Calculations on La2HFCl4 (space group C2/m) with r²SCAN (remark: doubtful: it includes the strain energy of another functional's geometry) yield a formation energy of -2.73 eV/atom.
With r2SCAN+D4+SOC, we obtain for Sr<sub>2</sub>SbBr (space group I4<sub>1</sub>/amd) a formation energy of -1.81 eV/atom.
Calculations on Li<sub>5</sub>AgV<sub>2</sub>S<sub>6</sub>Se<sub>2</sub> (space group Cm) with r²SCAN yield a formation energy of -1.12 eV/atom.
With r2SCAN+SOC, we obtain for Si<sub>8</sub>CGe<sub>7</sub> (space group Pm) a formation energy of 0.13 eV/atom.
With GGA-PBEsol, we obtain for SrPdAs (space group P6<sub>3</sub>/mmc) a formation energy of -0.96 eV/atom.
Calculations on In<sub>2</sub>HfSiO<sub>7</sub> (space group Cm) with r²SCAN yield a formation energy of -2.61 eV/atom.
Calculations on Na<sub>5</sub>AuBr<sub>2</sub>Cl<sub>2</sub> (space group C2/m) with r²SCAN yield a formation energy of -1.61 eV/atom.
Calculations on TaMo<sub>4</sub>CN<sub>4</sub> (space group P3m1) with r²SCAN (remark: doubtful: it includes the strain energy of another functional's geometry) yield a formation energy of -0.59 eV/atom.
With HSE, we obtain for Fe<sub>3</sub>RuCo<sub>2</sub>Ni<sub>2</sub> (space group Fmm2) (remark: doubtful: it includes the strain energy of another functional's geometry) a formation energy of -0.01 eV/atom.
With N12, we obtain for HgZnSTe (space group Cm) a formation energy of -0.26 eV/atom.
With PET-OMat-S (machine-learned potential), we obtain for Fe<sub>2</sub>Ni<sub>3</sub>Pt<sub>4</sub> (space group Fmm2) a formation energy of -0.17 eV/atom.
With GGA-PBEsol, we obtain for TaTe4 (space group P4/mcc) a formation energy of -0.27 eV/atom.
Calculations on an atomically thin sheet of Hf<sub>2</sub>PSe<sub>2</sub> (space group R-3m) (1 monolayer) with r²SCAN (remark: doubtful: it includes the strain energy of another functional's geometry) yield a formation energy of -1.49 eV/atom.
With HSE, we obtain for ScPd<sub>7</sub>Ge<sub>2</sub> (space group I4/mmm) (remark: doubtful: it includes the strain energy of another functional's geometry) a formation energy of -0.83 eV/atom.
With HSE, we obtain for CaRuNiSi<sub>2</sub> (space group I-4m2) (remark: doubtful: it includes the strain energy of another functional's geometry) a formation energy of -0.75 eV/atom.
With GGA-PBEsol, we obtain for ordered Cd<sub>0.8</sub>Zn<sub>0.2</sub>S (space group Imm2) a formation energy of -0.65 eV/atom.